First-principles data

Task: estimate the DFT-r2SCAN result for CeScSi [I4/mmm, No. 139] (remark: metallic, and in good metals electrons carry most of the heat).
Answer: Pugh's ductility index (B/G) 1.50, longitudinal sound velocity 4.94 km/s, sound velocity vT (shear mode) 2.94 km/s, vm 3.25 km/s, Debye temperature (ΘD) 332 K and minimum lattice thermal conductivity 0.71 W/mK

Q: What does DFT-r2SCAN give for Sc3Zn4Ga2 [C2/m] (remark: metallic, and in good metals electrons carry most of the heat)?
A: The Pugh's ductility index (B/G) is 1.35, the longitudinal sound velocity is 5.56 km/s, the sound velocity vT (shear mode) is 3.39 km/s, the vm is 3.75 km/s, the Debye temperature (ΘD) is 432 K and the minimum lattice thermal conductivity is 1.0 W/mK.

Task: estimate the DFT-r2SCAN result for MgW2Rh9 [P4/mmm] (remark: metallic, and in good metals electrons carry most of the heat).
Answer: Pugh's ductility index (B/G) 1.78, longitudinal sound velocity 5.86 km/s, sound velocity vT (shear mode) 3.32 km/s, vm 3.69 km/s, Debye temperature (ΘD) 454 K and minimum lattice thermal conductivity 1.2 W/mK

Task: estimate the DFT-r2SCAN result for Ca2Ni15Zn2 [R-3m, No. 166] (remark: metallic, and in good metals electrons carry most of the heat).
Answer: Pugh's ductility index (B/G) 2.07, longitudinal sound velocity 5.65 km/s, sound velocity vT (shear mode) 3.06 km/s, vm 3.42 km/s, Debye temperature (ΘD) 438 K and minimum lattice thermal conductivity 1.2 W/mK